crystal	space group	case	theory	remark	result
rhombohedral Co1 Fe1	R-3m	(11-20) surface, 6.4 Å slab	PBE	-	mean nearest-neighbour (NN) spacing 2.427 Å; vertical distance between the film's topmost and bottommost nuclei 5.035 Å; minimum atomic pair distance r$_{min}$ 2.362 Å
Ti2MnCo	P4/mmm	(110) surface, 6.2 Å film	PBEsol	doubtful	mean nearest-neighbour (NN) spacing 2.477 Å; vertical distance between the film's topmost and bottommost nuclei 4.144 Å; minimum atomic pair distance r$_{min}$ 2.416 Å
Fe1 Ti1	-	(110) surface slab, thickness of about 8 Å, with substitution of the outermost Fe by Co	PBEsol	-	mean nearest-neighbour (NN) spacing 2.454 Å; thickness t measured between outermost atomic centres 6.305 Å; nearest-neighbor distance between a substituted site and the rest of the film 2.376 Å
rhombohedral ordered Ga$_{0.5}$Al$_{0.5}$P	R3m	(11-20) surface, 7.8 Å slab	PBE	-	mean nearest-neighbour (NN) spacing 2.352 Å; vertical distance between the film's topmost and bottommost nuclei 6.257 Å; minimum atomic pair distance r$_{min}$ 2.340 Å
monoclinic Pd1 S6 Ta2	C2/m	ultrathin sheet, 2L	PBE+D3(BJ)	-	mean nearest-neighbour (NN) spacing 2.403 Å; thickness t measured between outermost atomic centres 9.394 Å; average interlayer distance d 5.740 Å
cubic holmium monosulfide	Fm-3m	(110) surface, 3.9 Å slab	PBE	-	mean nearest-neighbour (NN) spacing 2.662 Å; vertical distance between the film's topmost and bottommost nuclei 2.118 Å; minimum atomic pair distance r$_{min}$ 2.662 Å
ordered GeSe$_{0.25}$S$_{0.75}$	-	ultrathin sheet	PBE	-	mean nearest-neighbour (NN) spacing 2.440 Å; thickness t measured between outermost atomic centres 2.522 Å; unit-cell parameter a 7.540 Å; cell length b 8.690 Å; average nearest-neighbor distance around Se (CN = 3) 2.599 Å; average nearest-neighbor distance around S (CN = 3) 2.468 Å
monoclinic aluminum tantalate	C2/m	(001) surface, 12.3 Å slab	PBEsol	-	mean nearest-neighbour (NN) spacing 1.865 Å; vertical distance between the film's topmost and bottommost nuclei 10.75 Å; minimum atomic pair distance r$_{min}$ 1.794 Å
orthorhombic ordered GaAs$_{0.4}$Sb$_{0.6}$	Imm2	(100) surface, 8.4 Å slab	r²SCAN	-	mean nearest-neighbour (NN) spacing 2.519 Å; vertical distance between the film's topmost and bottommost nuclei 7.104 Å; minimum atomic pair distance r$_{min}$ 2.429 Å
MoN	-	(11-20) film, about 7 Å thick, with Ti for the outermost Mo	PBE	-	mean nearest-neighbour (NN) spacing 2.095 Å; thickness t measured between outermost atomic centres 5.468 Å; nearest-neighbor distance between a substituted site and the rest of the film 2.015 Å
rutile germanium dioxide	P4$_2$/mnm	(100) surface, 6.7 Å slab	PBE	-	mean nearest-neighbour (NN) spacing 1.866 Å; vertical distance between the film's topmost and bottommost nuclei 6.432 Å; minimum atomic pair distance r$_{min}$ 1.838 Å
α-PbO2-type SnO2	Pbcn	(100) surface, 4.7 Å film	r²SCAN	-	mean nearest-neighbour (NN) spacing 1.981 Å; vertical distance between the film's topmost and bottommost nuclei 4.555 Å; minimum atomic pair distance r$_{min}$ 1.962 Å
tetragonal ordered Si$_{0.5}$Sn$_{0.25}$Ge$_{0.25}$	P4/mmm	(110) surface, 10.9 Å slab	PBE	-	mean nearest-neighbour (NN) spacing 2.640 Å; vertical distance between the film's topmost and bottommost nuclei 9.956 Å; minimum atomic pair distance r$_{min}$ 2.497 Å
B2 MnPd	Pm-3m	(110) surface, 4.3 Å slab	PBEsol	not the ground state	mean nearest-neighbour (NN) spacing 2.601 Å; vertical distance between the film's topmost and bottommost nuclei 2.293 Å; minimum atomic pair distance r$_{min}$ 2.601 Å
rock-salt titanium nitride	-	(001) surface, 14.7 Å slab	PBEsol	-	mean nearest-neighbour (NN) spacing 2.066 Å; vertical distance between the film's topmost and bottommost nuclei 12.73 Å; minimum atomic pair distance r$_{min}$ 1.981 Å
ferruccite (NaBF4)	Cmcm	(001) surface, 13.8 Å film	r²SCAN	-	mean nearest-neighbour (NN) spacing 1.548 Å; vertical distance between the film's topmost and bottommost nuclei 12.40 Å; minimum atomic pair distance r$_{min}$ 1.389 Å
Mo2Te3S	Cm	sheet, 1 layer	rev-vdW-DF2	-	mean nearest-neighbour (NN) spacing 2.569 Å; thickness t measured between outermost atomic centres 3.769 Å; unit-cell parameter a 3.435 Å; cell length b 5.930 Å
Cd2Zn2Se3Te	Cm	(010) surface, 4.2 Å film	PBEsol	-	mean nearest-neighbour (NN) spacing 2.448 Å; vertical distance between the film's topmost and bottommost nuclei 3.629 Å; minimum atomic pair distance r$_{min}$ 2.366 Å
rhombohedral Ga1 In1 Se1 Te1	R3m	ultrathin sheet, 2L	PBE+D3(BJ)	-	mean nearest-neighbour (NN) spacing 2.635 Å; thickness t measured between outermost atomic centres 13.61 Å; average interlayer distance d 8.380 Å
hexagonal ordered Mg$_{0.5}$Zn$_{0.5}$Se	P6$_3$mc	(10-10) surface, 7.2 Å slab	PBE	-	mean nearest-neighbour (NN) spacing 2.438 Å; vertical distance between the film's topmost and bottommost nuclei 6.612 Å; minimum atomic pair distance r$_{min}$ 2.411 Å
monoclinic Ga1 In1 N3 Sc1	P2$_1$/m	(100) surface, 16.7 Å slab	PBE	-	mean nearest-neighbour (NN) spacing 2.141 Å; vertical distance between the film's topmost and bottommost nuclei 15.59 Å; minimum atomic pair distance r$_{min}$ 1.942 Å
monoclinic calcium diantimonide	P2$_1$/m	(010) surface, 4.3 Å slab	PBE	-	mean nearest-neighbour (NN) spacing 2.964 Å; vertical distance between the film's topmost and bottommost nuclei 2.605 Å; minimum atomic pair distance r$_{min}$ 2.803 Å
orthorhombic tellurium	Cmmm	(100) surface, 9.0 Å slab	PBEsol	-	mean nearest-neighbour (NN) spacing 3.087 Å; vertical distance between the film's topmost and bottommost nuclei 6.405 Å; minimum atomic pair distance r$_{min}$ 3.087 Å
HfVO4	-	(010) film, about 13 Å thick ({110} on the underlying tetragonal axes), with Se for the outermost O	PBEsol	-	mean nearest-neighbour (NN) spacing 1.993 Å; thickness t measured between outermost atomic centres 14.05 Å; nearest-neighbor distance between a substituted site and the rest of the film 2.470 Å
orthorhombic ordered Hf$_{0.5}$Ti$_{0.5}$Ge	Amm2	(010) surface, 5.7 Å slab	PBEsol	-	mean nearest-neighbour (NN) spacing 2.664 Å; vertical distance between the film's topmost and bottommost nuclei 4.114 Å; minimum atomic pair distance r$_{min}$ 2.597 Å
trigonal Ge3 S1 Se1 Te1	P3m1	(11-20) surface, 9.9 Å slab	PBEsol	-	mean nearest-neighbour (NN) spacing 2.522 Å; vertical distance between the film's topmost and bottommost nuclei 8.242 Å; minimum atomic pair distance r$_{min}$ 2.296 Å
orthorhombic Ge6 Hf1 Ta2	C222	(001) surface, 13.7 Å slab	r²SCAN	-	mean nearest-neighbour (NN) spacing 2.667 Å; vertical distance between the film's topmost and bottommost nuclei 11.71 Å; minimum atomic pair distance r$_{min}$ 2.585 Å
IrMoO5	Amm2	(010) surface, 3.9 Å film	PBE	-	mean nearest-neighbour (NN) spacing 1.868 Å; vertical distance between the film's topmost and bottommost nuclei 3.327 Å; minimum atomic pair distance r$_{min}$ 1.795 Å
HfVSi	P4/nmm	(100) surface, 5.4 Å film	r²SCAN	-	mean nearest-neighbour (NN) spacing 2.562 Å; vertical distance between the film's topmost and bottommost nuclei 3.726 Å; minimum atomic pair distance r$_{min}$ 2.488 Å
orthorhombic Cr1 N5 Ti2 Zr2	Immm	(010) surface, 6.5 Å slab	PBEsol	-	mean nearest-neighbour (NN) spacing 2.110 Å; vertical distance between the film's topmost and bottommost nuclei 4.504 Å; minimum atomic pair distance r$_{min}$ 2.027 Å
rhombohedral Pb5 S3 Se1 Te1	R3m	(11-20) surface, 4.3 Å slab	PBEsol	-	mean nearest-neighbour (NN) spacing 2.752 Å; vertical distance between the film's topmost and bottommost nuclei 2.465 Å; minimum atomic pair distance r$_{min}$ 2.688 Å
Nb2AsP	Imm2	(010) surface, 5.1 Å film	PBE	-	mean nearest-neighbour (NN) spacing 2.519 Å; vertical distance between the film's topmost and bottommost nuclei 3.417 Å; minimum atomic pair distance r$_{min}$ 2.460 Å